Computed values

r2SCAN predicts that an In atom (bonded to 6 O; 2.79 Å from the defect) at interstitial H (charge +1; as a hydroxyl; nearest metals Zn at 2.5 Å, Ga at 2.7 Å, In at 2.8 Å, Zn at 2.9 Å and Zn at 3.0 Å) in low-density amorphous InGaZnO4 (5.53 g/cm³) (remark: not checked against measurements; a learned potential made the glass; without the cell's charged background, about 0.2 eV higher per unit of positive charge; with the core hole its sign may differ) has an initial-state In 1s binding-energy shift (relative to its element's mean in the defect-free film) of 0.86 eV and an initial-state In 1s binding-energy shift (relative to the same atom without the defect) of 0.39 eV.